Simulation summary

Calculations on AgMgCa [Cmcm] with r2SCAN yield a lightness (L*) of 90, a CIE 1976 a* coordinate of 1, a color parameter b* of 2 and a CIELAB chroma of 2.
Calculations on SrLa2Rh9 [R-3m] with r2SCAN yield a lightness (L*) of 83, a CIE 1976 a* coordinate of 1, a color parameter b* of 5 and a CIELAB chroma of 5.
Calculations on Zn<sub>4</sub>FeTi [F-43m] with r2SCAN yield a lightness (L*) of 81, a CIE 1976 a* coordinate of 1, a color parameter b* of 15 and a CIELAB chroma of 15.
With r2SCAN, we obtain for GaY<sub>4</sub>AsSe<sub>2</sub> [P2/m] a lightness (L*) of 63, a CIE 1976 a* coordinate of 3, a color parameter b* of 1 and a CIELAB chroma of 3.
With r2SCAN, we obtain for AuAs<sub>2</sub> [Pa-3] a lightness (L*) of 80, a CIE 1976 a* coordinate of 0.00, a color parameter b* of 0.00 and a CIELAB chroma of 1.
With r2SCAN, we obtain for layered perovskite RuSr<sub>2</sub>O<sub>4</sub> [I4/mmm] a lightness (L*) of 50, a CIE 1976 a* coordinate of -10, a color parameter b* of 1 and a CIELAB chroma of 10.
Calculations on Sn<sub>4</sub>AgNi<sub>3</sub>La<sub>2</sub> [P-4m2] with r2SCAN yield a lightness (L*) of 74, a CIE 1976 a* coordinate of -1, a color parameter b* of 7 and a CIELAB chroma of 7.
Calculations on Pd<sub>5</sub>ZrSb [P4/mmm] with r2SCAN yield a lightness (L*) of 83, a CIE 1976 a* coordinate of -1, a color parameter b* of 5 and a CIELAB chroma of 5.
With r2SCAN, we obtain for Zn<sub>4</sub>PdSc<sub>5</sub> [P4/mmm] a lightness (L*) of 74, a CIE 1976 a* coordinate of 1, a color parameter b* of 4 and a CIELAB chroma of 4.
With r2SCAN, we obtain for Am [Fm-3m] a lightness (L*) of 80, a CIE 1976 a* coordinate of -1, a color parameter b* of 1 and a CIELAB chroma of 1.
With r2SCAN, we obtain for GaZr<sub>2</sub>Ge<sub>3</sub> [Amm2] a lightness (L*) of 78, a CIE 1976 a* coordinate of 0.00, a color parameter b* of 0.00 and a CIELAB chroma of 0.00.
With r2SCAN, we obtain for Nb<sub>3</sub>SiN [Cmcm] a lightness (L*) of 79, a CIE 1976 a* coordinate of -2, a color parameter b* of -1 and a CIELAB chroma of 2.